formula	case	functional	remark	result
InP(110) (clean surface)	reaction NH3(g) → NH2* + H* (dissociative adsorption; NH2 goes to the In atom and H to the P atom) at two bonded surface atoms (bare In and bare P), periodic cell with a 1.47 nm² cross section	r2SCAN+rVV10	-	product-state change in the outward cell dipole, referenced to the surface before the step 0.44 e Å
silicon (100) surface in the 2×1 reconstruction with one hydrogen atom at each end of every dimer	etch step (*Si)2(*SiH)SiBr + Br2(g) → (*Si)2SiBr2 + *SiHBr (Br2 breaking the Si-Si dimer bond), periodic slab with a lateral area of 1.18 nm²	r2SCAN+rVV10	the molecule's second half may instead land elsewhere or escape	μ⊥(products adsorbed) − μ⊥(initial surface) per cell, positive toward the vacuum -0.08 e Å
AlAs(110) (clean surface)	reaction Zn (adatom) + Al (top layer) → Zn (top layer) + Al (adatom) (incorporation of an adatom), periodic cell with a 1.36 nm² cross section	r2SCAN+rVV10	-	change in the cell's outward dipole (with Zn in the top layer, and the Al atom that it displaced as an adatom nearby, from the slab with Zn as an adatom) 0.00 e Å
AlN(11-20) (clean surface)	neutral Mg atom on Al's site, periodic cell with a 1.07 nm² cross section	r2SCAN+rVV10	a state is metallic, and so sensitive to the k-mesh	change in the cell's outward dipole (with Mg in the third atomic layer, from the slab with Mg in the fifth atomic layer) 0.10 e Å
H-covered Si0.5Ge0.5(100) surface (2×1, 1 H on each dimer atom)	etch step (*Si)2GeH2 → the surface without it + GeH2(g) (GeH2 leaving; once the site has reacted with 1 H2), at the Ge that starts bonded to H at 1.53, H at 1.54, Si at 2.39 and Si at 2.40 Å, whose 2.40 Å bond breaks, whose 2.39 Å bond breaks, 1.22 nm² cell	r2SCAN+rVV10	one random arrangement of the alloy	change in outward dipole moment per cell after the reaction step and removal of any gaseous product, relative to the surface before the step -0.04 e Å
(-111) surface of monoclinic HfO2, hydroxylated with 2.3 terminal and 2.3 bridging OH per nm²	reaction O-H* + O-SiH3* → (O)2SiH2* + H2 (later ligand exchange; following O-H* + SiH3(NiPr2) → O-SiH3* + HNiPr2; the grafted Si is bonded to two O of the surface), periodic cell with a 1.31 nm² cross section	r2SCAN+rVV10	-	change in outward dipole moment per cell from the pre-reaction to the post-reaction surface (any gaseous product removed) 0.04 e Å
α-cristobalite SiO2(101) with 4.9 single silanols per nm²	reaction O-Ge(OEt)3* + NH3 → O-Ge(NH2)(OEt)2* + EtOH (co-reactant's ligand exchange; following O-H* + Ge(OEt)4 → O-Ge(OEt)3* + EtOH; the grafted Ge is bonded to one O of the surface), 1.63 nm² cell	r2SCAN+rVV10	-	change in outward dipole moment per cell from the pre-reaction to the post-reaction surface (any gaseous product removed) -0.08 e Å
Br-covered Ge(111) with one adatom bound to each topmost Ge	etch step (*Ge)2GeBr2 → the surface without it + GeBr2(g) (GeBr2 leaving; once the site has reacted with 1 HBr), periodic slab with a lateral area of 1.25 nm²	r2SCAN+rVV10	includes the relief of any strain from the step before; includes the strain of a crowded layer	change in outward dipole moment per cell after the reaction step and removal of any gaseous product, relative to the surface before the step -0.01 e Å
(0001) surface of α-Al2O3, hydroxylated with 15.3 bridging OH per nm²	reaction O-H* + WCl6 → O-WCl5* + HCl (first ligand exchange), periodic cell with a 1.37 nm² cross section	r2SCAN+rVV10	the saddle covers only a later part of the step	surface-normal dipole of the simulation cell at the TS minus that of the surface before reaction (positive outwards) -1.74 e Å
otherwise bare AlAs(110) surface	reaction CH3* + H* → CH4(g) (recombinative desorption) at two bonded surface atoms (Al-CH3 and As-H), periodic cell with a 1.36 nm² cross section	r2SCAN+rVV10	-	surface-normal dipole of the simulation cell at the TS minus that of the surface before reaction (positive outwards) 0.06 e Å; change in outward dipole moment per cell from the pre-reaction to the post-reaction surface (any gaseous product removed) -0.04 e Å
adsorbate-free InAs(110)	etch step *In + *AsH2 + HBr(g) → *In-Br + AsH3(g) (HBr turning AsH2 into AsH3; once the site has reacted with 2 HBr), periodic slab with a lateral area of 1.57 nm²	r2SCAN+rVV10	the saddle covers only a later part of the step	out-of-plane dipole change per cell at the transition state (relative to the surface before reaction, positive outwards) 0.24 e Å
bare (111) surface of cubic bixbyite Y2O3	etch step *OH + *OH → *O + H2O(g) (H2O forming from OH and a neighbouring OH; once the site has reacted with 2 HCl), periodic slab with a lateral area of 1.94 nm²	r2SCAN+rVV10	the saddle may be that of another motion	out-of-plane dipole change per cell at the transition state (relative to the surface before reaction, positive outwards) -0.04 e Å
clean monoclinic ZrO2(-111)	reaction Ti(OiPr)4 → Ti(OiPr)3* + OiPr* (dissociative adsorption), periodic cell with a 1.33 nm² cross section	r2SCAN+rVV10	the saddle covers only a later part of the step	surface-normal dipole of the simulation cell at the TS minus that of the surface before reaction (positive outwards) 0.67 e Å
GaP(110) (clean surface)	reaction As2(g) → As2* (adsorption of a growth species), periodic cell with a 1.25 nm² cross section	r2SCAN+rVV10	-	change in the cell's outward dipole (with the molecule adsorbed, from the slab before adsorption) -0.09 e Å
AlN(0001) with 3/4 ML F, relative to top-layer Al	etch step *AlF + HF(g) → *AlF-F + H (on 1 N) (HF splitting its H-F bond), at a site with one Al that starts bonded to F at 1.67, N at 1.91, N at 1.93 and N at 1.93 Å, 1.00 nm² cell	r2SCAN+rVV10	the polar slab has an unscreened field; the saddle covers only a later part of the step	out-of-plane dipole change per cell at the transition state (relative to the surface before reaction, positive outwards) 0.23 e Å
β-Si3N4(0001) with 6.0 NH2 and 6.0 NH per nm²	etch step (*N)2(*NH)SiCl + H2O(g) → (*N)2(*NH)Si(OH) + HCl(g) (H2O replacing Cl), 1.50 nm² cell	r2SCAN+rVV10	-	change in outward dipole moment per cell after the reaction step and removal of any gaseous product, relative to the surface before the step 0.13 e Å
bare β-Ga2O3(010)	etch step CH2F2(g) → CH2F (on 1 O) + F (on 2 Ga), with the surface's O-Ga formed (CH2F2 breaking its C-F bond), 1.37 nm² cell	r2SCAN+rVV10	the surface is metastable, as it has a lower form	μ⊥(products adsorbed) − μ⊥(initial surface) per cell, positive toward the vacuum 0.03 e Å
bare wz-ZnO(10-10) slab	etch step (*Cl)2(*O)2(*OH)Zn → the surface without it + ZnCl2(g) (ZnCl2 leaving; once the site has reacted with 2 HCl), periodic slab with a lateral area of 1.34 nm²	r2SCAN+rVV10	-	change in outward dipole moment per cell after the reaction step and removal of any gaseous product, relative to the surface before the step 0.49 e Å
fluorinated anatase TiO2(101) carrying 5.2 on-top (terminal) and 5.2 bridging F per square nanometre	etch step *TiF + HCl(g) → *TiF-Cl + H (on 1 O), where Cl is shared with Ti (HCl splitting its H-Cl bond), at a site with one Ti that starts bonded to O at 1.86, O at 1.93, O at 1.93, O at 1.96, O at 2.00 and F at 1.98 Å, 1.16 nm² cell	r2SCAN+rVV10	-	μ⊥(products adsorbed) − μ⊥(initial surface) per cell, positive toward the vacuum 0.05 e Å
hexagonal BN, one layer thick	reaction ZnEt2 → ZnEt* + Et* (dissociative adsorption), periodic cell with a 1.35 nm² cross section	r2SCAN+rVV10	-	product-state change in the outward cell dipole, referenced to the surface before the step 0.31 e Å